1. O2 adsorbed on α-cristobalite SiO2(101) with 2.4 OSiMe3 and 2.4 OH per nm², coverage 0.61 per nm², intact: r²SCAN+rVV10 (remark: one of several forms of this termination; at best metastable, as a reacted form is lower in r2SCAN+rVV10) slab deformation energy 0.00 eV, adsorbate preparation energy 0.00 eV, adsorbate-surface interaction energy E_int at the adsorbed geometry -0.21 eV, nonlocal dispersion component of E_ads -0.13 eV, change in zero-point vibrational energy on adsorption 0.02 eV, maximum adsorbate vibrational wavenumber (harmonic approximation) 1622 cm-1
2. HCl on a Si(100)-(2×1) slab whose dimers each hold one OH and one H, with all OH on the same side of the row, 0.85 intact molecules per nm²: r²SCAN+rVV10 slab deformation energy 0.10 eV, adsorbate preparation energy 0.08 eV, adsorbate-surface interaction energy E_int at the adsorbed geometry -0.71 eV, nonlocal dispersion component of E_ads -0.13 eV, change in zero-point vibrational energy on adsorption 0.05 eV, maximum adsorbate vibrational wavenumber (harmonic approximation) 1948 cm-1
3. RuCpEt(CO)2 adsorbed on hydroxylated monoclinic HfO2(-111), with 2.3 terminal OH and 2.3 bridging OH per nm², 0.76 intact molecules per nm²: r²SCAN+rVV10 slab deformation energy 0.17 eV, adsorbate preparation energy 0.08 eV, adsorbate-surface interaction energy E_int at the adsorbed geometry -1.50 eV, nonlocal dispersion component of E_ads -0.65 eV
4. BF3 on a-Al2O3 with 7.2 F per nm², 0.90 intact molecules per nm²: r²SCAN+rVV10 (remark: one small patch, and a learned potential made the glass; the surface is metastable, as it has a lower form; a bond of the surface opens) slab deformation energy 2.88 eV, adsorbate preparation energy 2.70 eV, adsorbate-surface interaction energy E_int at the adsorbed geometry -7.04 eV, nonlocal dispersion component of E_ads -0.20 eV, change in zero-point vibrational energy on adsorption 0.04 eV, maximum adsorbate vibrational wavenumber (harmonic approximation) 1333 cm-1